Calculated properties

crystal & case & functional & remark & highest-frequency H vibrational mode (harmonic) [cm⁻¹] & Q$_{B}$(H) [e] \\
\hline
hydrogen substituting for oxygen (H_O) in amorphous InGaZnO$_{4}$ generated with a cooling rate of 270 K/ps & defect charge +1, Ga–H bond of 1.53 Å, H to nearest O 2.58 Å & r2SCAN & a learned potential made the glass; this method's wavenumbers just missed their lab check & 2061 & -0.36 \\